Computed values

r²SCAN+rVV10 with HSE06 band edges run on ceria(110) deposited on gallium(III) selenide (010) finished: barrier height for holes going from CeO₂ to Ga₂Se₃ = -2.47 eV, barrier height for electrons going from Ga₂Se₃ to CeO₂ = -1.05 eV
r²SCAN with hybrid band edges run on interface between a-La₀.₆Zr₀.₄O₁.₇ and 4H-SiC (remark: a learned potential made the glass; this method failed a lab check: barrier for electrons) finished: electron tunneling barrier = 0.331 eV
HSE06 with spin–orbit coupling run on interface of GeSn (Sn content 9.375%) with SiGe (Ge content 53.125%) (substrate: Si₀.₅Ge₀.₅(001)) finished: barrier height for electrons going from Ge₀.₉₀₆₂₅Sn₀.₀₉₃₇₅ to Si₀.₄₆₈₇₅Ge₀.₅₃₁₂₅ = -0.116 eV, barrier height for holes going from Ge₀.₉₀₆₂₅Sn₀.₀₉₃₇₅ to Si₀.₄₆₈₇₅Ge₀.₅₃₁₂₅ = 0.696 eV, theoretical Eg(Ge₀.₉₀₆₂₅Sn₀.₀₉₃₇₅) = 0.385 eV, theoretical Eg(Si₀.₄₆₈₇₅Ge₀.₅₃₁₂₅) = 0.965 eV
r²SCAN+rVV10 with HSE06 band edges run on Fm-3m SrO(100) on R-3 SbI3(10-11) finished: barrier height for holes going from SrO to SbI₃ = 0.686 eV, barrier height for electrons going from SbI₃ to SrO = 3.27 eV
r²SCAN+rVV10 with HSE06 band edges run on Pnma YF3(010) on Fm-3m BaF2(110) finished: barrier height for holes going from YF₃ to BaF₂ = 0.0500 eV, barrier height for electrons going from BaF₂ to YF₃ = 1.53 eV
r²SCAN+rVV10 with HSE06 band edges run on P63mc GaN(10-10) on Pnnm FeP2(010) finished: barrier height for holes going from GaN to FeP₂ = -1.21 eV, barrier height for electrons going from FeP₂ to GaN = 0.372 eV
r2SCAN run on Pb4ZrTi3O12 (I4mm) finished: net spin moment = 0.00 μB/atom
HSE06 with r²SCAN's spin-orbit shift run on MoO3 on MoSe2 (remark: unreliable, as it has next to no gap) finished: theoretical Eg(MoSe₂) = 1.79 eV, theoretical Eg(MoO₃) = 3.04 eV
r²SCAN+rVV10 with HSE06 band edges run on niobium arsenide (001) on molybdenum trioxide (100) (remark: this method failed a lab check: a barrier's change between two metals on one substrate) finished: n-type Schottky barrier = 0.161 eV, p-type Schottky barrier = 3.04 eV
r2SCAN run on NbV₂W₇ (012) (P2/m, No. 10) finished: vacuum work function = 4.13 eV
r²SCAN+rVV10 with HSE06 band edges run on I4/m Nb5Se4(100) on Fm-3m MgS(100) (remark: this method failed a lab check: a barrier's change between two metals on one substrate) finished: n-type Schottky barrier = 2.06 eV, p-type Schottky barrier = 1.78 eV
r²SCAN+rVV10 with HSE06 band edges run on titanium(101̄0) on sodium iodide (100) (remark: this method failed a lab check: a barrier's change between two metals on one substrate) finished: n-type Schottky barrier = 1.10 eV, p-type Schottky barrier = 3.37 eV
PBEsol run on Y3P (P63/mmc), (0001) surface finished: surface energy σ = 0.94 J m-2
PBEsol run on LaErIr2 (P4/mmm) finished: ρ_calc = 14.09 g cm⁻³, decomposition energy ΔEd (compound minus competing phases) = 101 meV per atom, total DOS at the Fermi energy = 0.42 per eV per atom
r²SCAN+rVV10 run on Fm-3m LiF(100) on F-43m GaAs(100) finished: interface separation energy = 0.344 J m-2, shortest distance across the interface = 2.24 angstrom, interface dipole Δ = -1.42 eV
r2SCAN run on fcc La (Fm-3m) finished: ρ_calc = 6.25 g cm⁻³, decomposition energy ΔEd (compound minus competing phases) = 12 meV per atom, cohesion energy = 3.92 eV per atom, total DOS at the Fermi energy = 1.97 per eV per atom; vs observed: density = 6.19 g/cm³ (β (fcc, A1), phase stable above 310 C); La (P63/mmc): cohesive energy = 431 kJ/mol (atomisation enthalpy)
r²SCAN, for its lowest face run on Ba2TiSnO6 (Fm-3m) finished: surface energy = 1.19 J m-2, ionisation potential (IP) of the facet = 6.03 eV
HSE06 with spin–orbit coupling run on interface of In₀.₃₇₅Ga₀.₆₂₅As₀.₄₃₇₅Sb₀.₅₆₂₅ with aluminum antimonide (substrate: AlSb(001)) finished: barrier height for electrons going from In₀.₃₇₅Ga₀.₆₂₅As₀.₄₃₇₅Sb₀.₅₆₂₅ to AlSb = 1.04 eV, barrier height for holes going from In₀.₃₇₅Ga₀.₆₂₅As₀.₄₃₇₅Sb₀.₅₆₂₅ to AlSb = 0.320 eV, theoretical Eg(In₀.₃₇₅Ga₀.₆₂₅As₀.₄₃₇₅Sb₀.₅₆₂₅) = 0.184 eV, theoretical Eg(AlSb) = 1.54 eV
a dielectric-dependent hybrid with spin–orbit coupling run on interface of β-Al₀.₇₅In₀.₂₅GaO₃ with β-Al₁.₅In₀.₂₅Ga₀.₂₅O₃ (substrate: β-AlGaO₃(2̄01)) finished: barrier height for electrons going from β-Al₀.₇₅In₀.₂₅GaO₃ to β-Al₁.₅In₀.₂₅Ga₀.₂₅O₃ = 0.533 eV, theoretical Eg(β-Al₀.₇₅In₀.₂₅GaO₃) = 5.64 eV, theoretical Eg(β-Al₁.₅In₀.₂₅Ga₀.₂₅O₃) = 6.39 eV
r²SCAN+rVV10 with HSE06 band edges run on Fm-3m KBr(100) on Pa-3 MgSe2(100) finished: barrier height for holes going from KBr to MgSe₂ = -1.83 eV, barrier height for electrons going from MgSe₂ to KBr = 1.02 eV
r²SCAN+rVV10 with HSE06 band edges run on scandium monosulfide (100) on strontium oxide (100) (remark: this method failed a lab check: a barrier's change between two metals on one substrate) finished: n-type Schottky barrier = -0.0539 eV, p-type Schottky barrier = 4.83 eV
r2SCAN run on Ti₂Si (P6₂22, No. 180) finished: bulk modulus = 145 GPa
r²SCAN+rVV10 run on Immm V3B4(001) on P63mc AlN(10-10) finished: shortest distance across the interface = 2.02 angstrom, interface dipole Δ = 0.0475 eV
r²SCAN+rVV10 with HSE06 band edges run on calcium tungstate (001) deposited on tungsten trioxide (001) finished: barrier height for holes going from CaWO₄ to WO₃ = -0.800 eV, barrier height for electrons going from WO₃ to CaWO₄ = 3.12 eV
r²SCAN+rVV10 run on cinnabar mercury telluride finished: E_form = -0.15 eV per atom; vs observed: HgTe (F-43m): formation enthalpy = -7.6 kcal/mol, or -0.165 eV/atom (298 K)
r²SCAN+rVV10 with HSE06 band edges run on lithium chloride (100) deposited on antimony trisulfide (100) finished: barrier height for holes going from LiCl to Sb₂S₃ = -2.03 eV, barrier height for electrons going from Sb₂S₃ to LiCl = 4.08 eV
r²SCAN+rVV10 run on magnesium bromide (0001)/gallium selenide (0001) [P6₃/mmc] finished: interface separation energy = 0.224 J m-2, shortest distance across the interface = 3.94 angstrom, interface dipole Δ = -0.0748 eV
r2SCAN run on LiCuS (P6₃/mmc, No. 194) finished: shear elastic modulus = 16 GPa, E-modulus = 45 GPa
r2SCAN run on Hf₃Ti₃Ge₂B (P6̄2m, No. 189) finished: bulk modulus = 152 GPa
r²SCAN+rVV10 with HSE06 band edges run on strontium metatantalate (001) deposited on silicon(110) finished: barrier height for holes going from SrTa₂O₆ to Si = -4.07 eV, barrier height for electrons going from Si to SrTa₂O₆ = -0.386 eV
r²SCAN+rVV10 with HSE06 band edges run on monolayer α-In2Se3 (tetrahedral In down) on NbS2 (remark: this method failed a lab check: a barrier's change between two contacts, against spectra) finished: n-type Schottky barrier = 1.34 eV, p-type Schottky barrier = 0.198 eV
r²SCAN+rVV10 with HSE06 band edges run on platinum manganese (101) on magnesium oxide (100), lattice match 2 (remark: this method failed a lab check: a barrier's change between two metals on one substrate) finished: n-type Schottky barrier = 3.54 eV, p-type Schottky barrier = 3.15 eV